First-principles data

## quartz (silica) in P3221, #154, Si self-interstitial (Si_i), charge +1, spin 1/2, about C1 symmetry, nucleus: O with 2 Si at 1.61 to 1.63 Å, part of the defect, 5.36 Å from the atom with the most spin
r2SCAN on HSE06 geometries results
remark: the state is in doubt
¹⁷O quadrupole coupling constant: -4.55 MHz
net unpaired spin inside the atomic Voronoi polyhedron: 0.000 electrons

## monoclinic hafnia, N–N defect pair (NO–NO), charge -1, spin 1/2, on the O site with 4 Hf at a mean 2.20 Å and the O site with 4 Hf at a mean 2.20 Å, about Ci symmetry, nucleus: O with 3 Hf at 2.04 to 2.12 Å, 4.29 Å from the atom with the most spin, mean of 2 alike
r2SCAN on HSE06 geometries results
remark: this charge is never the stable one
¹⁷O quadrupole coupling constant: -0.70 MHz
net unpaired spin inside the atomic Voronoi polyhedron: 0.005 electrons